{"compound": "greenockite (cadmium sulfide)", "system": "(11-20) face, slab thickness = 8.4 Å", "method": "PW91", "E_vac − E_VBM [eV]": 6.1, "measured": "CdS (P63mc): ionisation energy 7.21 eV"}
{"compound": "antifluorite lithium telluride", "space_group": "Fm-3m", "system": "(111) face, slab thickness = 11.3 Å", "method": "r²SCAN+D3(BJ)", "E_vac − E_VBM [eV]": 4.8}